Computed values

monoclinic Cs3Tb2DyS6 [C2/m, #12], terbium-on-cesium antisite defect, Wyckoff position 4g (0, 0.33, 0) by r2SCAN+rVV10 with HSE06 band edges (remark: further charges may be stable) -> relaxation energy E_rel (hole capture, initial charge +1) 0.33 eV, average phonon energy for hole capture in charge state +1 28 meV, Huang–Rhys factor S (lower bound, hole capture, q = +1) 11.7, classical barrier height Eb for nonradiative h⁺ capture at q = +1 3.10 eV, photoluminescence peak energy for radiative recombination of a valence-band hole with the defect in charge state +1 2.03 eV, emission linewidth at 300 K for hole capture by the +1 charge state 0.32 eV
tetragonal AgMg2GaS4 [I-42m, #121], silver vacancy defect by r2SCAN with HSE06 band edges (remark: further charges may be stable) -> E_rel (e⁻ capture at q = 0) 0.52 eV, mean energy of the phonons coupled to electron capture by a center of charge 0 28 meV, lower bound on the electron–phonon coupling strength (Huang–Rhys S) for electron capture at defect charge 0 18.3, classical electron capture barrier ΔEb (initial charge 0) 2.31 eV, PL band maximum ħω_max for radiative capture of a CBM electron in charge state 0 2.18 eV, spectral width of the emission at T = 300 K (e⁻ capture, initial q = 0) 0.40 eV
C4H6AgN3 [I-42d], N vacancy, site 8d at 0.02 0.25 0.12 by r2SCAN+rVV10 with HSE06 band edges -> relaxation energy E_rel (hole capture, initial charge -1) 0.54 eV